Crystal & System & Functional & Remark & Result \\
\hline
gas-phase reaction Al(iBu)3 + NH3 → Al(iBu)2(NH2) + isobutane & - & transition-state theory on PBE0-D3(BJ) & not checked against measurements; the barrier from the reactants' complex may be much higher & log10 of the rate per molecule in s⁻¹ under 100 Pa of the co-reactant (200 °C) 1.5; log10 of the rate per molecule in s⁻¹ under 100 Pa of the co-reactant (300 °C) 1.7; log10 of the rate per molecule in s⁻¹ under 100 Pa of the co-reactant (400 °C) 1.9 \\
gas-phase reaction CoBr2 + H2 → CoHBr + HBr & - & transition-state theory on PBE0-D3(BJ) & not checked against measurements; the saddle lies below the separated products; oxidative addition wasn't searched & log10 of the rate per molecule in s⁻¹ under 100 Pa of the co-reactant (200 °C) -8.9; log10 of the rate per molecule in s⁻¹ under 100 Pa of the co-reactant (300 °C) -6.3; log10 of the rate per molecule in s⁻¹ under 100 Pa of the co-reactant (400 °C) -4.4 \\
gas-phase reaction TiCp(OMe)3 + NH3 → TiCp(NH2)(OMe)2 + MeOH & - & transition-state theory on ωB97M-V//PBE0-D3(BJ) & not checked against measurements; the barrier from the reactants' complex may be much higher & log10 of the rate per molecule in s⁻¹ under 100 Pa of the co-reactant (200 °C) -6.3; log10 of the rate per molecule in s⁻¹ under 100 Pa of the co-reactant (300 °C) -4.8; log10 of the rate per molecule in s⁻¹ under 100 Pa of the co-reactant (400 °C) -3.8 \\
the gas-phase reaction AlMeCl2 + NH3 → AlCl2(NH2) + CH4 & - & transition-state theory on PBE0-D3(BJ) & not checked against measurements; the barrier from the reactants' complex may be much higher & log10 of the rate per molecule in s⁻¹ under 100 Pa of the co-reactant (200 °C) 1.9; log10 of the rate per molecule in s⁻¹ under 100 Pa of the co-reactant (300 °C) 2.0; log10 of the rate per molecule in s⁻¹ under 100 Pa of the co-reactant (400 °C) 2.1 \\
gas-phase reaction W(OEt)6 + H2O → W(OH)(OEt)5 + EtOH & - & transition-state theory on ωB97M(2)//PBE0-D3(BJ) & not checked against measurements; the barrier from the reactants' complex may be much higher & log10 of the rate per molecule in s⁻¹ under 100 Pa of the co-reactant (200 °C) -6.3; log10 of the rate per molecule in s⁻¹ under 100 Pa of the co-reactant (300 °C) -5.0; log10 of the rate per molecule in s⁻¹ under 100 Pa of the co-reactant (400 °C) -4.1 \\
gas-phase reaction Rh(Me-amd)(C2H4)2 + H2 → RhH(C2H4)2 + HMe-amd & Me-amd: N,N'-dimethylacetamidinato & transition-state theory on r2SCAN-D4//PBE0-D3(BJ) & not checked against measurements; the saddle lies below the separated products; oxidative addition wasn't searched & log10 of the rate per molecule in s⁻¹ under 100 Pa of the co-reactant (200 °C) -3.9; log10 of the rate per molecule in s⁻¹ under 100 Pa of the co-reactant (300 °C) -2.7; log10 of the rate per molecule in s⁻¹ under 100 Pa of the co-reactant (400 °C) -1.9 \\
gas-phase reaction Si(OEt)4 + H2S → Si(OEt)3(SH) + EtOH & - & transition-state theory on ωB97M-V//PBE0-D3(BJ) & not checked against measurements; the barrier from the reactants' complex may be much higher & log10 of the rate per molecule in s⁻¹ under 100 Pa of the co-reactant (200 °C) -12.1; log10 of the rate per molecule in s⁻¹ under 100 Pa of the co-reactant (300 °C) -9.7; log10 of the rate per molecule in s⁻¹ under 100 Pa of the co-reactant (400 °C) -8.0 \\
gas-phase reaction HfCp2Me2 + H2O → HfCpMe2(OH) + CpH & - & transition-state theory on r2SCAN-D4//PBE0-D3(BJ) & not checked against measurements; the barrier from the reactants' complex may be much higher & log10 of the rate per molecule in s⁻¹ under 100 Pa of the co-reactant (200 °C) -5.0; log10 of the rate per molecule in s⁻¹ under 100 Pa of the co-reactant (300 °C) -3.6; log10 of the rate per molecule in s⁻¹ under 100 Pa of the co-reactant (400 °C) -2.6 \\
gas-phase reaction SbH3 + NH3 → SbH2(NH2) + H2 & - & transition-state theory on CCSD(T)//PBE0-D3(BJ) & not checked against measurements; the barrier from the reactants' complex may be much higher & log10 of the rate per molecule in s⁻¹ under 100 Pa of the co-reactant (200 °C) -18.1; log10 of the rate per molecule in s⁻¹ under 100 Pa of the co-reactant (300 °C) -14.3; log10 of the rate per molecule in s⁻¹ under 100 Pa of the co-reactant (400 °C) -11.6 \\
the gas-phase reaction Zr(OMe)4 + HF → ZrF(OMe)3 + MeOH & - & transition-state theory on ωB97M-V//PBE0-D3(BJ) & not checked against measurements; the reactants first form a complex; the barrier from the reactants' complex may be much higher & log10 of the rate per molecule in s⁻¹ under 100 Pa of the co-reactant (400 °C) 6.5 \\
gas-phase reaction Ti(C5Me5)(OMe)3 + H2O → Ti(OH)(OMe)3 + C5Me5H & - & transition-state theory on r2SCAN-D4//PBE0-D3(BJ) & not checked against measurements; the barrier from the reactants' complex may be much higher & log10 of the rate per molecule in s⁻¹ under 100 Pa of the co-reactant (200 °C) -7.6; log10 of the rate per molecule in s⁻¹ under 100 Pa of the co-reactant (300 °C) -5.8; log10 of the rate per molecule in s⁻¹ under 100 Pa of the co-reactant (400 °C) -4.6 \\
gas-phase reaction TaI5 + H2S → TaI4(SH) + HI & - & transition-state theory on CCSD(T)//PBE0-D3(BJ) & not checked against measurements; the barrier from the reactants' complex may be much higher & log10 of the rate per molecule in s⁻¹ under 100 Pa of the co-reactant (200 °C) -0.7; log10 of the rate per molecule in s⁻¹ under 100 Pa of the co-reactant (300 °C) -0.2; log10 of the rate per molecule in s⁻¹ under 100 Pa of the co-reactant (400 °C) 0.2 \\
gas-phase reaction Te(OMe)2 + H2O → Te(OH)(OMe) + MeOH & - & transition-state theory on ωB97M-V//PBE0-D3(BJ) & not checked against measurements; the barrier from the reactants' complex may be much higher & log10 of the rate per molecule in s⁻¹ under 100 Pa of the co-reactant (200 °C) -3.8; log10 of the rate per molecule in s⁻¹ under 100 Pa of the co-reactant (300 °C) -2.7; log10 of the rate per molecule in s⁻¹ under 100 Pa of the co-reactant (400 °C) -2.0 \\
gas-phase reaction SbBr3 + NH3 → SbBr2(NH2) + HBr & - & transition-state theory on CCSD(T)//ωB97M-V & not checked against measurements; the saddle lies below the separated products; the barrier from the reactants' complex may be much higher & log10 of the rate per molecule in s⁻¹ under 100 Pa of the co-reactant (200 °C) -3.1; log10 of the rate per molecule in s⁻¹ under 100 Pa of the co-reactant (300 °C) -2.0; log10 of the rate per molecule in s⁻¹ under 100 Pa of the co-reactant (400 °C) -1.2 \\
gas-phase reaction WO2F2 + SiH4 → WO2HF + SiH3F & - & transition-state theory on ωB97M(2)//PBE0-D3(BJ) & not checked against measurements & log10 of the rate per molecule in s⁻¹ under 100 Pa of the co-reactant (200 °C) -3.9; log10 of the rate per molecule in s⁻¹ under 100 Pa of the co-reactant (300 °C) -2.8; log10 of the rate per molecule in s⁻¹ under 100 Pa of the co-reactant (400 °C) -1.9 \\
gas-phase reaction Si2H6 + NH3 → SiH3(NH2) + SiH4 & - & transition-state theory on CCSD(T)//PBE0-D3(BJ) & not checked against measurements; the barrier from the reactants' complex may be much higher & log10 of the rate per molecule in s⁻¹ under 100 Pa of the co-reactant (200 °C) -15.1; log10 of the rate per molecule in s⁻¹ under 100 Pa of the co-reactant (300 °C) -11.9; log10 of the rate per molecule in s⁻¹ under 100 Pa of the co-reactant (400 °C) -9.6 \\
gas-phase reaction HfBr4 + H2S → HfBr3(SH) + HBr & - & transition-state theory on CCSD(T)//PBE0-D3(BJ) & not checked against measurements; the barrier from the reactants' complex may be much higher & log10 of the rate per molecule in s⁻¹ under 100 Pa of the co-reactant (200 °C) -4.9; log10 of the rate per molecule in s⁻¹ under 100 Pa of the co-reactant (300 °C) -3.5; log10 of the rate per molecule in s⁻¹ under 100 Pa of the co-reactant (400 °C) -2.4 \\
the gas-phase reaction Se(OMe)2 + H2O → Se(OH)(OMe) + MeOH & - & transition-state theory on r2SCAN-D4//PBE0-D3(BJ) & not checked against measurements; the barrier from the reactants' complex may be much higher & log10 of the rate per molecule in s⁻¹ under 100 Pa of the co-reactant (200 °C) -8.3; log10 of the rate per molecule in s⁻¹ under 100 Pa of the co-reactant (300 °C) -6.5; log10 of the rate per molecule in s⁻¹ under 100 Pa of the co-reactant (400 °C) -5.1 \\
gas-phase reaction Ru(thd)2(CO)2 + NH3 → Ru(NH2)(thd)(CO)2 + Hthd & thd: 2,2,6,6-tetramethyl-3,5-heptanedionato & transition-state theory on ωB97M(2)//PBE0-D3(BJ) & not checked against measurements; the saddle lies below the separated products; the barrier from the reactants' complex may be much higher & log10 of the rate per molecule in s⁻¹ under 100 Pa of the co-reactant (200 °C) -13.5; log10 of the rate per molecule in s⁻¹ under 100 Pa of the co-reactant (300 °C) -10.7; log10 of the rate per molecule in s⁻¹ under 100 Pa of the co-reactant (400 °C) -8.8 \\
the gas-phase reaction MnCp2 + NH3 → MnCp(NH2) + CpH & - & transition-state theory on ωB97M-V//PBE0-D3(BJ) & not checked against measurements; the saddle lies below the separated products; a ground state's spin is unsure; the barrier from the reactants' complex may be much higher & log10 of the rate per molecule in s⁻¹ under 100 Pa of the co-reactant (200 °C) -6.6; log10 of the rate per molecule in s⁻¹ under 100 Pa of the co-reactant (300 °C) -5.1; log10 of the rate per molecule in s⁻¹ under 100 Pa of the co-reactant (400 °C) -4.0 \\
the gas-phase reaction Al(iBu)3 + H2O → Al(iBu)2(OH) + isobutane & - & transition-state theory on PBE0-D3(BJ) & not checked against measurements; the reactants first form a complex; the barrier from the reactants' complex may be much higher & log10 of the rate per molecule in s⁻¹ under 100 Pa of the co-reactant (200 °C) 4.5; log10 of the rate per molecule in s⁻¹ under 100 Pa of the co-reactant (300 °C) 4.2; log10 of the rate per molecule in s⁻¹ under 100 Pa of the co-reactant (400 °C) 4.0 \\
the gas-phase reaction V(NMe2)4 + H2O → V(NMe2)3(OH) + HNMe2 & - & transition-state theory on ωB97M-V//PBE0-D3(BJ) & not checked against measurements; the barrier from the reactants' complex may be much higher & log10 of the rate per molecule in s⁻¹ under 100 Pa of the co-reactant (200 °C) 0.3; log10 of the rate per molecule in s⁻¹ under 100 Pa of the co-reactant (300 °C) 0.7; log10 of the rate per molecule in s⁻¹ under 100 Pa of the co-reactant (400 °C) 1.0 \\
the gas-phase reaction GaBr3 + H2S → GaBr2(SH) + HBr & - & transition-state theory on ωB97M(2)//PBE0-D3(BJ) & not checked against measurements; the saddle lies below the separated products; the barrier from the reactants' complex may be much higher & log10 of the rate per molecule in s⁻¹ under 100 Pa of the co-reactant (200 °C) -0.8; log10 of the rate per molecule in s⁻¹ under 100 Pa of the co-reactant (300 °C) -0.2; log10 of the rate per molecule in s⁻¹ under 100 Pa of the co-reactant (400 °C) 0.3 \\
gas-phase reaction AlMe3 + HF → AlMe2F + CH4 & - & transition-state theory on ωB97M(2)//PBE0-D3(BJ) & not checked against measurements; the reactants first form a complex; the barrier from the reactants' complex may be much higher & log10 of the rate per molecule in s⁻¹ under 100 Pa of the co-reactant (200 °C) 5.2; log10 of the rate per molecule in s⁻¹ under 100 Pa of the co-reactant (300 °C) 4.8; log10 of the rate per molecule in s⁻¹ under 100 Pa of the co-reactant (400 °C) 4.6 \\
gas-phase reaction Ir(C5Me5)(CO)2 + H2 → IrH(CO)2 + C5Me5H & - & transition-state theory on r2SCAN-D4//PBE0-D3(BJ) & not checked against measurements; the saddle lies below the separated products; oxidative addition wasn't searched & log10 of the rate per molecule in s⁻¹ under 100 Pa of the co-reactant (200 °C) -12.6; log10 of the rate per molecule in s⁻¹ under 100 Pa of the co-reactant (300 °C) -8.6; log10 of the rate per molecule in s⁻¹ under 100 Pa of the co-reactant (400 °C) -6.7 \\
gas-phase reaction SiH2Cl2 + H2O → SiHCl2(OH) + H2 & - & transition-state theory on CCSD(T)//PBE0-D3(BJ) & not checked against measurements; the barrier from the reactants' complex may be much higher & log10 of the rate per molecule in s⁻¹ under 100 Pa of the co-reactant (200 °C) -13.4; log10 of the rate per molecule in s⁻¹ under 100 Pa of the co-reactant (300 °C) -10.6; log10 of the rate per molecule in s⁻¹ under 100 Pa of the co-reactant (400 °C) -8.6 \\
gas-phase reaction Sn(tBu)(NMe2)3 + HF → Sn(tBu)F(NMe2)2 + HNMe2 & - & transition-state theory on CCSD(T)//PBE0-D3(BJ) & not checked against measurements; the reactants first form a complex; the barrier from the reactants' complex may be much higher & log10 of the rate per molecule in s⁻¹ under 100 Pa of the co-reactant (400 °C) 6.4 \\
the gas-phase reaction PtCp2 + H2O → PtCp(OH) + CpH & - & transition-state theory on CCSD(T)//PBE0-D3(BJ) & not checked against measurements; the saddle lies below the separated products; the barrier from the reactants' complex may be much higher & log10 of the rate per molecule in s⁻¹ under 100 Pa of the co-reactant (200 °C) -5.4; log10 of the rate per molecule in s⁻¹ under 100 Pa of the co-reactant (300 °C) -4.1; log10 of the rate per molecule in s⁻¹ under 100 Pa of the co-reactant (400 °C) -3.1 \\
gas-phase reaction SiMe3(NEt2) + H2O → SiMe2(NEt2)(OH) + CH4 & - & transition-state theory on PBE0-D3(BJ) & not checked against measurements; the barrier from the reactants' complex may be much higher & log10 of the rate per molecule in s⁻¹ under 100 Pa of the co-reactant (200 °C) -18.8; log10 of the rate per molecule in s⁻¹ under 100 Pa of the co-reactant (300 °C) -15.3; log10 of the rate per molecule in s⁻¹ under 100 Pa of the co-reactant (400 °C) -12.8 \\
gas-phase reaction InMe2(OiPr) + NH3 → InMe(NH2)(OiPr) + CH4 & - & transition-state theory on r2SCAN-D4//PBE0-D3(BJ) & not checked against measurements; the barrier from the reactants' complex may be much higher & log10 of the rate per molecule in s⁻¹ under 100 Pa of the co-reactant (200 °C) -5.9; log10 of the rate per molecule in s⁻¹ under 100 Pa of the co-reactant (300 °C) -4.5; log10 of the rate per molecule in s⁻¹ under 100 Pa of the co-reactant (400 °C) -3.5 \\
gas-phase reaction Mo(NtBu)2(NMe2)2 + NH3 → Mo(NtBu)2(NH2)(NMe2) + HNMe2 & - & transition-state theory on ωB97M-V//PBE0-D3(BJ) & not checked against measurements; the barrier from the reactants' complex may be much higher & log10 of the rate per molecule in s⁻¹ under 100 Pa of the co-reactant (200 °C) -3.9; log10 of the rate per molecule in s⁻¹ under 100 Pa of the co-reactant (300 °C) -2.9; log10 of the rate per molecule in s⁻¹ under 100 Pa of the co-reactant (400 °C) -2.1 \\
gas-phase reaction Ge(NMe2)4 + H2O → Ge(NMe2)3(OH) + HNMe2 & - & transition-state theory on r2SCAN-D4//PBE0-D3(BJ) & not checked against measurements; the barrier from the reactants' complex may be much higher & log10 of the rate per molecule in s⁻¹ under 100 Pa of the co-reactant (200 °C) -3.9; log10 of the rate per molecule in s⁻¹ under 100 Pa of the co-reactant (300 °C) -2.8; log10 of the rate per molecule in s⁻¹ under 100 Pa of the co-reactant (400 °C) -1.9 \\